[DFT-LDA] Al2PAs (R3m): direction-averaged hole mass m_h (harmonic mean) = 0.274 m₀
[DFT (PBEsol)] monoclinic Al5GaSb3As3 (No. 6): direction-averaged hole mass m_h (harmonic mean) = 0.154 m₀, energy relative to the composition-weighted average of GaAl5Sb6 and GaAl5As6 in their Pm forms = 32.80 meV per atom